Computed values

compound	space group	system	theory	result
Sr$_{2}$CuAgZn	Cm	-	PBEsol	transverse sound velocity v$_{t}$ of the polycrystalline aggregate 1.683 km s⁻¹; Θ$_{D}$ (elastic) 193.0 K
Ca$_{2}$IrSn$_{8}$	P4/mmm	neutral Sn vacancy (site 1 of 3), supercell of 33 atoms	r2SCAN	density of states within about 0.4 eV of the Fermi energy 0.394 states/eV per atom
Rb$_{2}$PdF$_{3}$Br	Amm2	neutral Pd vacancy, supercell of 28 atoms	PBEsol	total spin moment m$_{s}$ of the cell 2 μ_B; largest local spin magnetic moment μ$_{spin}$ 0.484 μ_B
BaCoF$_{6}$ (11-20) surface	R-3m	t$_{film}$ = 10.9 Å	r²SCAN+rVV10	electron affinity (EA) 8.07 eV